When CaNbO3 (R-3c) is calculated with SevenNet-0 (machine-learned potential), the volume is 12.8 Å³/atom.